First-principles data

[GGA-PBEsol] tetragonal Be1 Pb2 S1 Te2 in I4/mmm, tetragonal: hole conductivity effective mass (directional harmonic mean) = 0.384 m₀
[PBEsol+DMFT] tetragonal C1 Cr2 Pt1 W1 in P4/mmm, tetragonal: largest long-lived d-shell local moment in the paramagnetic state = 0.970 μ_B, highest instantaneous on-site magnetic moment of the d electrons = 2.248 μ_B, ratio of the quasiparticle effective mass to the band mass = 1.899
[r²SCAN] monoclinic C4 Ta3 Ti1 in C2/m, monoclinic: electronic DOS in a window of about ±0.2 eV centered on the Fermi energy = 0.296 states/eV per atom
[LDA] tetragonal La3 N6 Ni2 in I4/mmm, tetragonal (remark: not the ground state; doubtful): electronic DOS in a window of about ±0.4 eV centered on the Fermi energy = 0.936 states/eV per atom
[PET-OMat-S+D3(BJ) (machine-learned potential)] orthorhombic Ag₃PS₄ (silver thiophosphate) in Pmn2₁, orthorhombic, uniaxial [010] strain of -3.6%: elastic strain energy = 4.588 meV/atom, uniaxial stress (tension positive) = -1.875 GPa
[HSE06+D3] BiZnPTe in R-3m: volume per atom = 25.7 Å³ per atom
[RPA@r2SCAN] RbRhSe2 in R-3m (remark: doubtful: it includes the strain energy of another functional's geometry): E_f = -0.82 eV atom⁻¹
[SOGGA] Cd5ZnS2Te4 in P3m1: volume per atom = 29.5 Å³ per atom
[rev-vdW-DF2] trigonal S1 Te7 V2 W2 in P3m1, trigonal, biaxial ε∥ = +2%, (0001) plane: volume per atom = 24.9 Å³ per atom
[HSE06+D3(BJ)] monoclinic C₆H₁₀Se₆ in C2, monoclinic, pressure: 6 GPa: theoretical energy gap = 1.56 eV
[WC] cubic TiS2 in Fd-3m, -0.8% uniaxial strain along [001]: elastic strain energy = 0.208 meV/atom, uniaxial stress (tension positive) = -0.460 GPa
[LDA] B1 americium phosphide: magnetic moment per atom = 2.99 μB/atom